Within r2SCAN+SOC, Mo₃B₂ in P4/mbm is found to have a density of states within about 0.4 eV of the Fermi level of 0.486 states/eV per atom.
CdMg2O3 in Cm was studied in GGA-PBE, where its volume equals 13.6 Å³ per atom.
The (10-10) surface of wurtzite AlSb in P63mc (11.3 Å film) was studied in AM05, where its computed band gap equals 1.06 eV. In experiments on bulk AlSb (phase not stated), the band gap is 1.65 eV (77 K, indirect).
Within PBE+D3(BJ), an atomically thin sheet of Zn₂NCl in R3m (3 monolayers) is found to have a cleavage energy of 0.38 J/m².
Co substituting for Al (6-fold site) in Al4GeO8 in C2/m (1 in 8) was studied in HSEsol, where its computed widest gap near the Fermi level equals 4.378 eV and its computed gap between filled and empty levels equals 4.378 eV.
Within HSE06@PBE, an atomically thin sheet of CdTeMoO₆ in P4̄2₁m (2 monolayers) is found to have a computed band gap of 4.54 eV. Measurements on bulk CdTeMoO6 (tetragonal, P-421m) find a band gap of 3.59 eV.
Within HSE06@PBE, an atomically thin sheet of BiSb₃S₃Te₃ (remark: doubtful) is found to have an electron affinity of 4.01 eV.
Within GGA-PBEsol, Hf₆CN₅(100) surface in C2/m (slab thickness = 6.8 Å) is found to have a surface energy of 1.58 J/m².